crystal, method, net atoms-in-molecules (AIM) charge of the adsorbate [e], "ΔWF on adsorption, 1.35 nm² per adsorbate [eV]", highest harmonic wavenumber of the adsorbate [1/cm]
adsorbed cyclo-C(CH2CH3)CH2CHCHCHCH on the (10-15) surface of ruthenium, rev-vdW-DF2, -0.28, -0.74, 3075